DFT results

We ran r²SCAN+rVV10 on the band of the torsion of OH bonded to Hf (mixed with the skeletal bend at Hf bonded to Cl and four O; the lower in wavenumber of 2 such; one mode per cell) at the reacting site before the step O-HfCl(OH)2* + H2O → O-Hf(OH)3* + HCl (earlier: HfCl4 binds at O-H and loses Cl as HCl, then H2O replaces the grafted group's Cl with OH, releasing HCl (twice)) on α-cristobalite SiO2(101) with 4.9 single silanols per nm² (1.6 nm² cell) (remark: not checked against measurements; less sure, as it couples to atoms that were held) and found that its infrared intensity (per cell, field normal to the surface) is 44 km/mol.